r²SCAN gives CuPtAsSe2(010) surface [Cmc21] an E_vac − E_F of 4.58 eV. r²SCAN predicts that the (01-12) surface of NdIr3 [R-3m] has an E_vac − E_F of 4.18 eV. r²SCAN gives the (21-31) surface of Ag6TcF12 [R-3] an E_vac − E_F of 6.48 eV. r2SCAN+rVV10 gives CuSbTe(100) surface [C2/m] an E_vac − E_F of 4.03 eV. PBEsol gives Pt3Ge2(110) surface [Cmcm] an E_vac − E_F of 4.77 eV. r²SCAN gives Ta3Si2(111) surface [P4/mbm] an E_vac − E_F of 4.52 eV. PBEsol gives the (310) surface of beta-Ta [P42/mnm] an E_vac − E_F of 4.17 eV. Experimentally, Ta (phase not stated) has a work function of 4.1 eV (value at 0 K). r²SCAN predicts that Pr2HoSi2(110) surface [P4/mbm] has an E_vac − E_F of 2.77 eV.